Computed values

* alpha-cristobalite SiO2 (101) surface, single silanol coverage 4.9 /nm², reaction O-H* + SiMe3Cl → O-SiMe2Cl* + CH4 (first ligand exchange), 1.63 nm² supercell: r²SCAN+rVV10 (remark: not checked against measurements; other bonds change too) energy of reaction between isolated reactants and isolated products -1.52 eV, E_rxn with the gaseous product still adsorbed, relative to the separated reactants -1.63 eV, desorption energy of the gas-phase product 0.11 eV
* the reaction C6H6* → cyclo[CCHCHCHCHCH]* + H* on Cu(111): r²SCAN+rVV10//rev-vdW-DF2 (remark: not checked against measurements) reaction energy for separately adsorbed reactants and products 0.71 eV
* RhF5_ads + AlH3F_ads → RhHF5_ads + AlH2F_ads over Rh(111): RPBE//rev-vdW-DF2 (remark: this method puts whole depositions too far uphill; a bond is so stretched that an adsorbate may be little more than its pieces) reaction energy for separately adsorbed reactants and products 0.82 eV
* loss of one H atom from adsorbed CH2 to the Ir(111) surface, leaving CH* and H*, at an iodine precoverage of 5.8 atoms per nm², supercell area of 1.03 nm²: optB88-vdW//rev-vdW-DF2 (remark: not checked against measurements; an adsorbed state may be short-lived) reaction energy for separately adsorbed reactants and products -0.58 eV